Simulation summary

Crystal & Symmetry & System & Theory & Remark & Result \\
\hline
bare TiN(100) & - & reaction [C4H9S]* + Ru(EtCp)2 → EtCp* + [C4H9S]Ru(EtCp) (Ru(EtCp)2 = bis(ethylcyclopentadienyl)ruthenium) at a full inhibitor layer of butanethiol (bound by BuSH → C4H9S* + ½ H2; 5.6 per nm²), 1.78 nm² cell, gas at 10 Pa & transition-state theory on rev-vdW-DF2//r2SCAN+rVV10 & not checked against measurements; from a constrained structure, not a true saddle; its electronic state is in doubt; the final products' energy is unknown; the reference layer relaxed to a lower form; with estimated vibrations & log10 of the net rate per site in s⁻¹ at 150 °C, ignoring competing reactions -90.7; log10 of the net rate per site in s⁻¹ at 250 °C, ignoring competing reactions -73.5; log10 of the net rate per site in s⁻¹ at 350 °C, ignoring competing reactions -61.8 \\
clean ruthenium (0001) surface & - & bis(cyclopentadienyl)ruthenium adsorbed on a full inhibitor layer of butanal (bound by butanal → C4H7O* + ½ H2; 3.8 per nm²), less one molecule per cell,, 1.57 nm² cell & transition-state theory on r2SCAN+rVV10 & not checked against measurements; with estimated vibrations & Arrhenius activation energy for molecular desorption (250 °C) 0.78 eV; log10(ν_des / s⁻¹) for desorption of the intact molecule at 250 °C 16.3; log10 of the molecular desorption rate constant in s⁻¹ at 150 °C 7.0; log10 of the molecular desorption rate constant in s⁻¹ at 250 °C 8.8; log10 of the molecular desorption rate constant in s⁻¹ at 350 °C 10.0 \\
C2H2 adsorbed on amorphous SiO2 with 4.1 OH per nm² & - & coverage 0.69 per nm², reacted: 1 of its C on 1 O, 1 of its C on 1 Si, inserted into a surface bond, and in the surface 1 Si-O bond opened & r2SCAN+rVV10 & this method missed its lab check; one small patch, and a learned potential made the glass; the surface is metastable, as it has a lower form; other products may be lower & energy of reactive adsorption from the gas phase, negative for exothermic adsorption -1.34 eV \\
conversion of surface-bound cyclo[CH2CHCHCHCHCHCHCH] to cyclo[CCHCH2CHCHCHCHCH] by O adatoms, with OH* as co-product, on Cu(111) & - & - & r2SCAN+rVV10//rev-vdW-DF2 & the same calculation in rev-vdW-DF2 missed its lab check & activation energy relative to the separately adsorbed reactants 1.05 eV \\
Al-doped HfO2/SiO2 on Si(001) & - & model's 5 O atoms bonded to one Al, one Hf and one Si in the amorphous HfO2 in a stack & PBEsol on HSE06 geometries & atoms' shifts narrowly missed their lab check; one small model of the interface; includes this model's interface dipole & mean initial-state O 1s binding energy relative to its average within the amorphous SiO2 film on the top face of the channel 0.77 eV; lowest initial-state O 1s binding energy relative to its average within the amorphous SiO2 film on the top face of the channel 0.35 eV; max ΔBE_initial(O 1s) vs. the interior average of a-SiO2 on the upper channel surface 0.99 eV \\
isolated V⁰–Sb⁰ atom pair & - & lowest electronic state found, head-on collision, by centre-of-mass energy & scalar-relativistic ωB97M-V & not checked against measurements & internuclear separation at closest approach for E = 1000 eV 0.611 angstrom; internuclear separation at closest approach for E = 3000 eV 0.4279 angstrom \\
adsorbate-free Mo(110) & - & F atom (bonded to 3 Mo of the surface) of the adsorbed product of the step WF6 → WF5* + F*, coverage 0.89 per nm² & RPBE ΔSCF on r2SCAN+rVV10 geometries & not checked against measurements; the product may have lower forms & F 1s core-electron binding energy shift (ΔCEBE) relative to F bound to W in an isolated WF6 molecule once the adsorbate-free substrate's work function is added -4.08 eV \\
amorphous InGaZnO_x (In/Ga/Zn molar ratio 1/2/1) & - & O atom (bonded to 1 In, 1 Ga and 1 Zn; 3.89 Å from the defect) at an O vacancy holding one H (charge +1; as H on metal; the missing O was bonded to 1 In and 2 Ga; nearest metals Ga at 1.8 Å, In at 1.9 Å, Ga at 2.2 Å, Ga at 3.6 Å and Ga at 3.7 Å) & HSE06 on r2SCAN geometries & such values missed their lab check; a learned potential made the glass; includes a lasting rearrangement of the glass & NQCC C_Q for ¹⁷O 4.47 MHz \\
electron-induced heterolytic cleavage Hf(SiCl3)Cl3 → Hf(SiCl3)Cl2⁺ + Cl⁻ with isomerization of the cation in the gas phase & - & - & ωB97M-V//ωB97X-D3(BJ) & not checked against measurements & minimum energy thermochemically required for the reaction at 0 K 7.89 eV \\
formation of cyclo[CH(SiI2)CHCHCHCH]* and I* from cyclo[CH(SiI3)CHCHCHCH]* on the CoSi(100) facet with Co/Si termination & - & - & optB88-vdW//rev-vdW-DF2 & the same calculation in rev-vdW-DF2 missed its lab check; the barrier may be too low, as DFT didn't follow the whole path & transition-state energy relative to the adsorbed reactant 0.14 eV; apparent activation energy relative to the gas-phase reactant -2.15 eV \\
a free-standing (111) film of 5 cation layers cut from polar orthorhombic (Pca21) HfO2 & - & polar axis c, 1×2 cell, with 3 × (F⁻ added on the positive face and O replaced by F on the negative face) per 90 Å² cell & r2SCAN on r2SCAN+rVV10 geometries & not checked against measurements; includes the effect of the field from its faces' net charge & excess energy normalised to surface area, averaged over both sides, taking the crystal and free HF and H2O at 0 K as zero 0.709 J/m2; ΔE vs. bulk m-phase (P21/c) and free HF and H2O at 0 K 260.3 meV per cation; ΔE_rxn per surface charge pair for bare slab + HF → modified slab + H2O -2.965 eV \\
bare GaN(10-10) & - & N atom (in C6H18HfN3; bonded to 2 C and Hf, and to Ga of the surface; one of 2 alike) of the adsorbed product of the step Hf(NMe2)4 → Hf(NMe2)3* + NMe2*, coverage 1.01 per nm² & HSE06 ΔSCF on r2SCAN+rVV10 geometries & its lab check passed, but had no case like this; the product may have lower forms & N 1s XPS peak position on a binding-energy scale zeroed at the adsorbate-free surface's vacuum level and calibrated with one measured line 404.02 eV; N 1s CLS relative to the substrate component 2.23 eV \\
the gas-phase dissociative electron attachment e⁻ + SiH3(NSi2H6) → SiH2(NSi2H6) + H⁻ & - & - & CCSD(T)//ωB97X-D3(BJ) & not checked against measurements & minimum energy thermochemically required for the reaction at 0 K 3.16 eV \\
gaseous CF3CHOH & - & - & ωB97M-V//ωB97X-D3(BJ) & not checked against measurements & adiabatic ionization potential 8.16 eV \\
indium gallium zinc oxide (InGaZnO4) & P2/m & gallium–nitrogen complex (Ga_Zn–N_O), with its cations ordered, in its lowest form at each charge & DFT-r2SCAN & the supercell may bias an open shell's anisotropy; not checked against measurements & change in formation energy per unit tensile biaxial strain in the (001) plane for charge state +1 with the Fermi level at the valence band maximum 83 meV/%; slope of defect formation energy vs. tensile strain, uniaxial stress along [100], charge +1, Fermi level at the valence band edge 23 meV/% \\
the gas-phase reaction Al(N(CH3)2)Br2 → AlHBr2 + CH3NCH2 & - & - & PBE0-D3(BJ) & not checked against measurements & heat of reaction, ΔH, at 298 K 193.4 kJ mol⁻¹; entropy of reaction at 298 K and 1 bar 172 J/(mol K) \\
gas-phase dissociation SnHEt → SnH + C2H5 & - & - & B2GP-PLYP-D3(BJ)//ωB97X-D3(BJ) & not checked against measurements & D_0 2.10 eV \\
(10-14) MgCl2 & - & top Mg atom (originally bonded to 5 Cl) carrying 1 TMEDA (TMEDA = tetramethylethylenediamine), 1.56 nm² cell & r2SCAN+rVV10 & - & QTAIM charge of the Mg atom 1.74 e; total ligand charge from Bader analysis 0.00 e; Δz of the Mg atom (positive outward) 0.40 angstrom; shortest Mg–surface bond length 2.43 angstrom; number of bonds still linking the Mg atom to the surface 5 \\
a-MoO3 with 4.1 OH/nm² (Mo native oxide model) & - & reaction [C2H5O]* + Hf(NMe2)4 → NMe2* + [C2H5O]Hf(NMe2)3 (Hf(NMe2)4 = tetrakis(dimethylamido)hafnium) at a full inhibitor layer of ethanol (bound by EtOH + OH* → C2H5O* + H2O; 3.4 per nm²), less one molecule per cell,, 1.46 nm² cell, gas at 10 Pa & transition-state theory on rev-vdW-DF2//r2SCAN+rVV10 & not checked against measurements; a higher saddle may lie on the way; a structure isn't fully relaxed; from a constrained structure, not a true saddle; its electronic state is in doubt; one patch of a glass that a learned potential made; with estimated vibrations & log10 of the net rate per site in s⁻¹ at 150 °C, ignoring competing reactions 4.1; log10 of the net rate per site in s⁻¹ at 250 °C, ignoring competing reactions 4.1; log10 of the net rate per site in s⁻¹ at 350 °C, ignoring competing reactions 4.0 \\
2H-MoS2 (P63/mmc) with V on 2% of the Mo sites (3.7×10²⁰ cm⁻³) & - & bulk layered crystal, periodic array of neutral dopants, at the undoped r2SCAN+rVV10 lattice, no spin-orbit coupling & LAK on r2SCAN+rVV10 geometries & the same calculation in HSE06 missed its lab check & calculated Δ(E_C − E_V) on doping for the host-like band edges -0.032 eV \\
one Sn atom on free-standing monolayer h-BN with a 21.8° tilt boundary of pentagons and heptagons, with N-N bonds & - & - & r2SCAN+rVV10 & this method missed its lab check & binding energy at the global-minimum site with respect to the free atom, positive if bound 1.94 eV; transition-state energy for penetration relative to the free atom 2.10 eV; energy at the most stable site relative to bulk Sn 1.45 eV; relative energy of the pass-through transition state (zero: Sn atom in its bulk) 5.49 eV; energy of the lowest-energy site referenced to the adatom on the pristine sheet -1.39 eV; energy relative to an adatom on the pristine sheet at the transition state for passing through 2.65 eV \\
In2O3 with an amorphous structure & - & O atom (neighbours In at 2.08 Å (which has 5 O), In at 2.08 Å (5 O), In at 2.30 Å (6 O)), defect-free, quenched sample 3, 1 eV broadening, energy scale calibrated to ZnO's measured peak & LAK with a full core hole on r2SCAN geometries & not checked against measurements; a learned potential made the glass & O K-edge XAS peak cross-section (1st of 3 peaks) 0.75 Mb; O K-edge XANES peak height (absolute cross section, 2nd of 3 peaks) 0.74 Mb; O K-edge XANES peak cross-section (peak 3 of 3) 0.32 Mb \\
clean Si-Co-Si trilayer-terminated CoSi2(111) & - & C atom (bonded to 3 H and N; one of 2 alike) of intact adsorbed HNMe2, coverage 0.91 per nm² & r2SCAN ΔSCF on r2SCAN+rVV10 geometries & not checked against measurements & core-level C 1s binding-energy shift (relative to C bonded to 3 H and N in gaseous HNMe2, after adding the adsorbate-free surface's work function) -0.13 eV; initial-state part of the C 1s shift (relative to C bonded to 3 H and N in gaseous HNMe2, after adding the adsorbate-free surface's work function) 2.17 eV; final-state (screening) part of the C 1s shift (relative to C bonded to 3 H and N in gaseous HNMe2, after adding the adsorbate-free surface's work function) -2.30 eV \\
reaction Rh(EtCp)(chd)* + O* → Rh(cyclo[C(CHCH3)CHCHCHCH])(chd)* + OH* on Rh(111) & - & chd: 1,3-cyclohexadiene & harmonic transition-state theory on r2SCAN+rVV10//rev-vdW-DF2 & the same calculation in rev-vdW-DF2 missed its lab check on barriers; the slab's lower magnetic state isn't used & log10(k_f/s⁻¹) at 200 °C, per site at unit coverages 2.5; log10(k_f/s⁻¹) at 300 °C, per site at unit coverages 4.3; log10(k_f/s⁻¹) at 400 °C, per site at unit coverages 5.7; log10 of the site-normalized backward rate constant in s⁻¹ at unit coverages, 300 °C -13.5 \\